compound; space group; system; functional; remark; work function [eV]
IrBiP(001) surface; P2_1/c; d_slab = 5.9 Å; r²SCAN; -; 4.6
MnCo3(0001) surface; R-3m; d_slab = 15.8 Å; GGA-PBEsol; doubtful; 5.1
CrIrAl2; Fm-3m; (110) surface, 6.4 Å film; DFT-LDA; -; 4.8
VHfTaC3; I4mm; (100) surface, 6.3 Å film; r2SCAN+rVV10; -; 4.1